Calculated properties

r2SCAN gives BaZnGa2Si (space group Imm2) a states at the Fermi level per eV per atom of its element (Ba 5d) of 0.16, a states at the Fermi level per eV per atom of its element (Zn 3d) of 0.008, a states at the Fermi level per eV per atom of its element (Ga 4s) of 0.038, a states at the Fermi level per eV per atom of its element (Ga 4p) of 0.20 and a states at the Fermi level per eV per atom of its element (Si 3p) of 0.20.

r2SCAN predicts that SrSi (strontium monosilicide) (space group Pnma) has a states at the Fermi level per eV per atom of its element (Sr 4d) of 0.25 and a states at the Fermi level per eV per atom of its element (Si 3p) of 0.10.

r2SCAN gives MgZrRh (space group Pnma) a states at the Fermi level per eV per atom of its element (Zr 4d) of 0.86 and a states at the Fermi level per eV per atom of its element (Rh 4d) of 0.35.

r2SCAN gives TiMn4Ga (space group C2/m) a states at the Fermi level per eV per atom of its element (Ti 3d) of 1.36, a states at the Fermi level per eV per atom of its element (Mn 3d) of 0.51, a states at the Fermi level per eV per atom of its element (Ga 4s) of 0.038 and a states at the Fermi level per eV per atom of its element (Ga 4p) of 0.34.

r2SCAN predicts that RhNiCa2Ge2 (space group P-4m2) has a states at the Fermi level per eV per atom of its element (Ca 3d) of 0.46, a states at the Fermi level per eV per atom of its element (Ni 3d) of 0.53, a states at the Fermi level per eV per atom of its element (Rh 4d) of 0.61, a states at the Fermi level per eV per atom of its element (Ge 4s) of 0.028 and a states at the Fermi level per eV per atom of its element (Ge 4p) of 0.49.

r2SCAN+rVV10 predicts that Bi2Mg (space group C2/m) has a states at the Fermi level per eV per atom of its element (Bi 6s) of 0.019 and a states at the Fermi level per eV per atom of its element (Bi 6p) of 0.52.

r2SCAN predicts that SmNi4Si (space group Cmmm) has a states at the Fermi level per eV per atom of its element (Sm 5d) of 0.50, a states at the Fermi level per eV per atom of its element (Ni 3d) of 0.56 and a states at the Fermi level per eV per atom of its element (Si 3p) of 0.37.

r2SCAN gives PdIr5Zr6 (space group P2/m) a states at the Fermi level per eV per atom of its element (Zr 4d) of 0.70, a states at the Fermi level per eV per atom of its element (Ir 5d) of 0.43 and a states at the Fermi level per eV per atom of its element (Pd 4d) of 0.31.

r2SCAN predicts that In3Pd5Ba2 (space group Ibam) has a states at the Fermi level per eV per atom of its element (Ba 5d) of 0.35, a states at the Fermi level per eV per atom of its element (Pd 4d) of 0.23, a states at the Fermi level per eV per atom of its element (In 5s) of 0.077 and a states at the Fermi level per eV per atom of its element (In 5p) of 0.58.

r2SCAN gives Ca2PdCu3As4 (space group P-4m2) a states at the Fermi level per eV per atom of its element (Ca 3d) of 0.20, a states at the Fermi level per eV per atom of its element (Pd 4d) of 0.48, a states at the Fermi level per eV per atom of its element (Cu 3d) of 0.17, a states at the Fermi level per eV per atom of its element (As 4s) of 0.028 and a states at the Fermi level per eV per atom of its element (As 4p) of 0.49.

r2SCAN gives CuPt2Ba2 (space group Immm) a states at the Fermi level per eV per atom of its element (Ba 5d) of 0.31, a states at the Fermi level per eV per atom of its element (Pt 5d) of 0.15 and a states at the Fermi level per eV per atom of its element (Cu 3d) of 0.075.

r2SCAN gives Ca2Rh2As (space group Fdd2) a states at the Fermi level per eV per atom of its element (Ca 3d) of 0.14, a states at the Fermi level per eV per atom of its element (Rh 4d) of 0.35, a states at the Fermi level per eV per atom of its element (As 4s) of 0.017 and a states at the Fermi level per eV per atom of its element (As 4p) of 0.29.

r2SCAN gives ZrCo (zirconium cobalt) (space group Pnma) a states at the Fermi level per eV per atom of its element (Zr 4d) of 0.44 and a states at the Fermi level per eV per atom of its element (Co 3d) of 0.32.

r2SCAN gives YMgCo4 (space group F-43m) a states at the Fermi level per eV per atom of its element (Y 4d) of 0.44 and a states at the Fermi level per eV per atom of its element (Co 3d) of 1.32.

r2SCAN gives ScTa2(P2O7)3 (space group P21/c) a states at the Fermi level per eV per atom of its element (Sc 3d) of 0.013, a states at the Fermi level per eV per atom of its element (Ta 5d) of 1.43, a states at the Fermi level per eV per atom of its element (P 3p) of 0.027 and a states at the Fermi level per eV per atom of its element (O 2p) of 0.034.

r2SCAN predicts that Mg3Pt2 (space group Immm) has a states at the Fermi level per eV per atom of its element (Pt 5d) of 0.13.

r2SCAN predicts that Pt12CaB6 (space group R-3m) has a states at the Fermi level per eV per atom of its element (Ca 3d) of 0.096, a states at the Fermi level per eV per atom of its element (Pt 5d) of 0.30 and a states at the Fermi level per eV per atom of its element (B 2p) of 0.20.

r2SCAN predicts that Au8Sb (space group I4/mmm) has a states at the Fermi level per eV per atom of its element (Au 5d) of 0.087, a states at the Fermi level per eV per atom of its element (Sb 5s) of 0.071 and a states at the Fermi level per eV per atom of its element (Sb 5p) of 0.54.

r2SCAN predicts that LaY2P3 (space group P-3m1) has a states at the Fermi level per eV per atom of its element (La 5d) of 0.060, a states at the Fermi level per eV per atom of its element (La 4f) of 0.017, a states at the Fermi level per eV per atom of its element (Y 4d) of 0.048 and a states at the Fermi level per eV per atom of its element (P 3p) of 0.062.

r2SCAN predicts that ScMgIrZn (space group F-43m) has a states at the Fermi level per eV per atom of its element (Sc 3d) of 0.79, a states at the Fermi level per eV per atom of its element (Ir 5d) of 0.45 and a states at the Fermi level per eV per atom of its element (Zn 3d) of 0.012.

r2SCAN gives Sc2ZrRh (space group Imm2) a states at the Fermi level per eV per atom of its element (Sc 3d) of 0.67, a states at the Fermi level per eV per atom of its element (Zr 4d) of 0.95 and a states at the Fermi level per eV per atom of its element (Rh 4d) of 0.27.

r2SCAN gives Ga4NiYb (space group Cmcm) a states at the Fermi level per eV per atom of its element (Yb 5d) of 0.25, a states at the Fermi level per eV per atom of its element (Yb 4f) of 0.72, a states at the Fermi level per eV per atom of its element (Ni 3d) of 0.27, a states at the Fermi level per eV per atom of its element (Ga 4s) of 0.048 and a states at the Fermi level per eV per atom of its element (Ga 4p) of 0.18.

r2SCAN gives PtSc (space group Pnma) a states at the Fermi level per eV per atom of its element (Sc 3d) of 0.69 and a states at the Fermi level per eV per atom of its element (Pt 5d) of 0.10.

r2SCAN predicts that InAu14Ge (space group Amm2) has a states at the Fermi level per eV per atom of its element (Au 5d) of 0.075, a states at the Fermi level per eV per atom of its element (In 5s) of 0.10, a states at the Fermi level per eV per atom of its element (In 5p) of 0.32, a states at the Fermi level per eV per atom of its element (Ge 4s) of 0.067 and a states at the Fermi level per eV per atom of its element (Ge 4p) of 0.41.

r2SCAN predicts that SnAuY2 (space group P2_1/m) has a states at the Fermi level per eV per atom of its element (Y 4d) of 1.16, a states at the Fermi level per eV per atom of its element (Au 5d) of 0.075, a states at the Fermi level per eV per atom of its element (Sn 5s) of 0.018 and a states at the Fermi level per eV per atom of its element (Sn 5p) of 0.17.

r2SCAN predicts that Ru2WV3 (space group P4/mmm) has a states at the Fermi level per eV per atom of its element (V 3d) of 0.98, a states at the Fermi level per eV per atom of its element (W 5d) of 0.17 and a states at the Fermi level per eV per atom of its element (Ru 4d) of 0.46.

r2SCAN+rVV10 predicts that VNb2Te4Se2 (space group P3m1) has a states at the Fermi level per eV per atom of its element (Nb 4d) of 0.68, a states at the Fermi level per eV per atom of its element (V 3d) of 0.82, a states at the Fermi level per eV per atom of its element (Te 5s) of 0.007, a states at the Fermi level per eV per atom of its element (Te 5p) of 0.18 and a states at the Fermi level per eV per atom of its element (Se 4p) of 0.16.

r2SCAN gives ZnMn4Zr5 (space group P4/mmm) a states at the Fermi level per eV per atom of its element (Zr 4d) of 0.73, a states at the Fermi level per eV per atom of its element (Mn 3d) of 0.37 and a states at the Fermi level per eV per atom of its element (Zn 3d) of 0.014.

r2SCAN gives Ti4Pd4Au (space group I4/mmm) a states at the Fermi level per eV per atom of its element (Ti 3d) of 1.45, a states at the Fermi level per eV per atom of its element (Pd 4d) of 0.30 and a states at the Fermi level per eV per atom of its element (Au 5d) of 0.14.

r2SCAN gives PdMn4Hf5 (space group P4/mmm) a states at the Fermi level per eV per atom of its element (Hf 5d) of 0.44, a states at the Fermi level per eV per atom of its element (Mn 3d) of 0.57 and a states at the Fermi level per eV per atom of its element (Pd 4d) of 0.10.

r2SCAN gives GaPdY2 (space group P4/mmm) a states at the Fermi level per eV per atom of its element (Y 4d) of 0.61, a states at the Fermi level per eV per atom of its element (Pd 4d) of 0.21, a states at the Fermi level per eV per atom of its element (Ga 4s) of 0.031 and a states at the Fermi level per eV per atom of its element (Ga 4p) of 0.50.

r2SCAN gives Sn2AuPd2 (space group P3m1) a states at the Fermi level per eV per atom of its element (Pd 4d) of 0.21, a states at the Fermi level per eV per atom of its element (Au 5d) of 0.083, a states at the Fermi level per eV per atom of its element (Sn 5s) of 0.13 and a states at the Fermi level per eV per atom of its element (Sn 5p) of 0.36.